| Crystal | Case | Functional | Remark | Energy with respect to bulk rutile (P42/mnm) and gas-phase H2O at 0 K [meV per cation] |
|---|---|---|---|---|
| a free-standing (110) film of 4 cation layers cut from rutile (P42/mnm) TiO2 | 2×1 cell, with 5 H2O taken up on each face per 38 Å² cell | PBEsol on r²SCAN+rVV10 geometries | not checked against measurements; these methods wrongly put other TiO2 phases below rutile | -317.1 |